Simulation summary

DFT (PBE) predicts that TaRuN₂ (space group P3̄m1) has a ρ_calc of 12.35 g/cm3, an avg. NN distance rNN of 2.174 Å, an a-axis length of 5.855 Å, a c-axis lattice parameter of 5.618 Å and a mean distance between the ruthenium site and the 6 closest atoms of 2.205 Å.

rVV10 predicts that ZrPtS₄ (space group P2/m) has a ρ_calc of 5.432 g/cm3, an avg. NN distance rNN of 2.489 Å, an a-axis length of 5.749 Å, a b-axis lattice constant of 3.669 Å, a c-axis lattice parameter of 6.011 Å and an interaxial angle β in the conventional cell of 92.16 deg.

DFT (PBE) predicts that GeSc2Te4 (space group I-4m2) has a ρ_calc of 5.430 g/cm3, an avg. NN distance rNN of 2.916 Å, an a-axis length of 5.922 Å, a c-axis lattice parameter of 11.74 Å and a mean distance between the scandium site and the 6 closest atoms of 2.944 Å.

r2SCAN meta-GGA gives LaScAl₂O₆ (space group I4̄2m) a ρ_calc of 5.449 g/cm3, an avg. NN distance rNN of 1.975 Å, an a-axis length of 5.224 Å, a c-axis lattice parameter of 7.454 Å and a mean distance between the scandium site and the 12 closest atoms of 2.625 Å.

DFT-LDA predicts that Fe₄PbSi₃ (space group R3) has a ρ_calc of 8.712 g/cm3, an avg. NN distance rNN of 2.317 Å, an a-axis length of 6.432 Å, a c-axis lattice parameter of 8.217 Å and a mean distance between the lead site and the 13 closest atoms of 2.714 Å.

DFT (PBEsol) gives LuNi₄Sn (space group F4̄3m) ((001)-plane biaxial strain: -1%) a ρ_calc of 10.81 g/cm3, an avg. NN distance rNN of 2.547 Å, a min. Ni–1NN distance of 2.403 Å, a longest Ni–neighbour distance in the first coordination sphere of 2.441 Å and a strain perpendicular to the (001) plane of 1.197 %.

r2SCAN meta-GGA predicts that SnGe (space group P6₃/mmc) has a ρ_calc of 6.557 g/cm3, an avg. NN distance rNN of 2.894 Å, an a-axis length of 4.057 Å, a c-axis lattice parameter of 6.798 Å and a minimum Sn–neighbor distance d_min of 2.894 Å.

DFT (PBEsol) predicts that ZnSnBr₆ (space group R3̄) has a ρ_calc of 5.043 g/cm3, an avg. NN distance rNN of 2.608 Å, an a-axis length of 6.534 Å, a c-axis lattice parameter of 17.73 Å and a mean distance between the tin site and the 6 closest atoms of 2.646 Å.

DFT (PBE) predicts that scandium nitride (space group P6̄m2) has a ρ_calc of 4.127 g/cm3, an avg. NN distance rNN of 2.287 Å, an a-axis length of 3.110 Å, a c-axis lattice parameter of 2.831 Å and a minimum Sc–neighbor distance d_min of 2.287 Å. In the lab, ScN (cubic, Fm-3m) shows a density of 4.21 g/cm³ (theoretical (fully dense) density).

DFT (PBEsol) predicts that cubic magnesium stannide has a ρ_calc of 3.636 g/cm3, an avg. NN distance rNN of 2.917 Å, an a-axis length of 6.736 Å and a mean distance between the tin site and the 8 closest atoms of 2.917 Å. Measurements on it find a density of 3.6 g/cm³ (300 K) and a = 6.75 Å (antifluorite).

DFT (PBEsol) predicts that tin diselenide (space group Fd3̄m) has a ρ_calc of 5.819 g/cm3, an avg. NN distance rNN of 2.711 Å, an a-axis length of 10.81 Å and a mean distance between the selenium site and the 3 closest atoms of 2.711 Å. When SnSe2 (trigonal, P-3m1) is measured, the density is 6.01 g/cm³.

DFT (PBEsol) predicts that indium phosphide (-1.5% uniaxial strain parallel to [110]) has a ρ_calc of 4.798 g/cm3, an avg. NN distance rNN of 2.536 Å, a min. In–1NN distance of 2.536 Å, a longest In–neighbour distance in the first coordination sphere of 2.544 Å and an average lateral strain of 0.418 %. Experimentally, unstrained InP (zincblende, F-43m) has a density of 4.78 g/cm³.